DFT results

According to phonons alone in r²SCAN, at 300 K, rhombohedral Ca₂Mg₂Zn₁₅ (space group R-3m) (spin-orbit: if heavy) has a ρph(300 K) of 17.09 μΩ cm and an electron MFP at room temperature (r²SCAN, incl. SOC correction if any) of 8.7 nm.

According to phonons alone in r²SCAN, at 300 K, beta-molybdenum digermanide (space group I4/mmm) (spin-orbit: if heavy) has a ρph(300 K) of 27.12 μΩ cm and an electron MFP at room temperature (r²SCAN, incl. SOC correction if any) of 22.6 nm. In experiments on MoGe2 (phase not stated), the resistivity is 153 μΩ cm.